reduced-density amorphous InGaZnO4 (ρ = 5.53 g cm⁻³), Zn atom (bonded to 4 O at 1.87 to 2.10 Å), quenched structure 1, no defects
functional: r2SCAN
remark: such values missed their lab check; a learned potential made the glass; the sign means little, as η is near 1
⁶⁷Zn quadrupole coupling constant (C_Q): 26.7 MHz
quadrupole asymmetry parameter η: 0.93